r²SCAN+D3(BJ) predicts that the point defect Sb_Se (site 1 of 3) in triclinic Nb2Mo2S5Se3 (No. 1) (1 out of 6) has a substitution energy of 1.85 eV.

HISS gives a (110)-oriented tetragonal Nb3Au2 surface (No. 139) (9.5 Å thick film) an electron work function of 4.74 eV.

SCAN predicts that cubic Ta4NiPt3Si4 (No. 215) has an electronic DOS in a window of about ±0.4 eV centered on the Fermi energy of 0.799 states/eV per atom.

SCAN+rVV10 predicts that tetragonal CoPtNi2Al4 (No. 139) has an electronic DOS in a window of about ±0.4 eV centered on the Fermi energy of 0.324 states/eV per atom, a near-EF spin polarization of -1.26 % and a largest local spin magnetic moment μ_spin of 1.387 μB.